crystal	space group	system	theory	remark	result
W₂Si₃Ge(0 1 0) slab	Amm2, no. 38	6.9 Å thick film	optB88-vdW	doubtful: it includes the strain energy of another functional's geometry	specific surface energy 2.1 J/m^2
Ag2CuSiS4	I-4	-	LDA	-	density of states within about 0.4 eV of the Fermi energy 0.530 states/eV per atom
CdMg₂N₂(1 1 0) slab	I4/mmm, no. 139	8.8 Å thick film	LDA	doubtful: it includes the strain energy of another functional's geometry	specific surface energy 0.8 J/m^2
Zn₃Zr(0001) slab	P6₃/mmc, no. 194	10.8 Å thick film	LDA	-	E_vac − EF 4.1 eV
Ga5P3As2	Imm2	neutral P vacancy (site 2 of 2), 50-atom cell	PBEsol	doubtful	total spin moment per cell 0.250 μ_B; maximum local spin moment 0.042 μ_B
TiGeO₄(1 0 0) slab	I4̄m2, no. 119	3.7 Å thick film	HSE06	-	valence band maximum below the vacuum level 9.2 eV
VNbRb₂O₂I₈	P1̄, no. 2	-	r2SCAN+D3(BJ)	-	density of states within about 0.4 eV of the Fermi energy 0.382 states/eV per atom; spin polarization near EF 16.83 %; maximum local spin moment 1.155 μ_B; mixing energy relative to RbVOI₄ and RbNbOI₄ in the C2/m structure 12.83 meV/atom
AgCuAl4	P3m1	(11-20) surface, 5.7 Å film	HSE06	doubtful: the cells may differ in a second way, such as a distortion that only some of them made, so their differences needn't come from the stated change	E_vac − EF 4.3 eV
SnGe₅(1 0 0) slab	Cmc2₁, no. 36	d_slab = 12.3 Å, hydrogen termination	vdW-DF-C09	doubtful: it includes the strain energy of another functional's geometry	γ (relative to bulk and molecular H₂) 0.403 J/m^2
PdRh₂	P3̄m1, no. 164	Zn at the Pd position (Zn_Pd), 1 of 9 replaced	r2SCAN	-	unit-cell parameter a 2.704 angstrom; c lattice constant 6.657 angstrom; ⟨d⟩ from the doped site to its 12 NNs 2.703 angstrom; atomic volume change ΔΩ/Ω0 -0.406 %
Bi₅SbS₄Te₅	P3m1, no. 156	Br at the S position (Br_S) (site 1 of 4), 1 of 12 replaced	rVV10	-	substitutional energy -0.2 eV
CaScZn4	F-43m	Zr substituting for Sc, 1 in 4	r2SCAN	-	density of states within about 0.4 eV of the Fermi energy 0.509 states/eV per atom